Calculated properties

[rev-vdW-DF2] the reaction Ru(tmm)(CO)2* → Ru(CO)2* + tmm* on Al-terminated RuAl(100), tmm: trimethylenemethane (remark: this method missed its lab check; a bond is so stretched that an adsorbate may be little more than its pieces): reaction barrier measured from the adsorbed reactant = 0.33 eV
[r2SCAN meta-GGA] hydrogen at the coincidence-lattice interface of copper (111) with the nitrogen-terminated (0001) face of WC-type TaN, area per solute 0.66 nm², supercell with 4:3 surface cells, rotation angle 30°, in-plane strains in TaN of -0.6% and -0.6% (remark: this method missed its lab check; an idealized interface, with no sites tried inside the TaN; the fracture surfaces are metastable): free-surface minus interface segregation energy per solute atom (Rice-Wang, negative = embrittling), with the solute on the TaN fracture surface = -1.71 eV, solute effect on work of separation, ΔW_sep per unit area, solute on the TaN cleavage surface = -0.41 J m⁻²